golden rule with model ε(q) on k·p from HSE with spin-orbit coupling, exact exchange interpolated by composition predicts that the Ga3InAs4 system at a strain level of +1.35 percent has a base-10 logarithm of the direct hole Auger coefficient of -28.12 cm⁶/s.
golden rule with model ε(q) on k·p from HSE with spin-orbit coupling, exact exchange interpolated by composition gives InSb at +0.4% strain a base-10 logarithm of the direct hole Auger coefficient of -26.03 cm⁶/s.
golden rule with model ε(q) on k·p from HSE with spin-orbit coupling, exact exchange interpolated by composition gives the GaIn3As3P system at a strain level of +0.5 percent a base-10 logarithm of the direct hole Auger coefficient of -28.06 cm⁶/s.